First-principles data

r2SCAN+rVV10 gives rhombohedral NF3·3HF in R-3 a crystallographic density Dx of 1.96 g cm⁻³, a formation energy with respect to competing phases of 18 meV atom⁻¹ and a cohesion energy of 2.93 eV atom⁻¹.